1. fluorinated rutile GeO2(110), with 5.6 terminal F and 5.6 bridging F per nm², etch step *GeF + HCl(g) → *GeF-Cl + H (on 1 O) (HCl splitting its H-Cl bond), 1.07 nm² cell: r²SCAN+rVV10 (remark: not checked against measurements; sensitive to the slab's thickness) binding energy of the reactant to the surface (negative if bound) -0.28 eV
2. low quartz (silicon(IV) oxide), complex formed by a S substitutional on O and an interstitial Na atom, ground-state configuration in each charge state: DFT (r2SCAN) (remark: depends on the cell's size; not checked against measurements) relaxation volume ΔV_rel of the -1 charge state, Fermi energy at the valence band edge 43.0 Å^3, relaxation volume in charge state -1 with the Fermi level at the conduction band minimum 28.1 Å^3, dΔE_f/dε for (001) in-plane biaxial strain (positive in tension), q = -1, εF = 0 at the VBM -157 meV/%, strain derivative of the defect formation energy for uniaxial stress along [100] (tensile strain positive), charge state -1, EF at the VBM, minimum over defect orientations -102 meV/%, maximum strain derivative of the defect formation energy over orientations, uniaxial tension along [100], charge state -1, Fermi level at the VBM -34 meV/%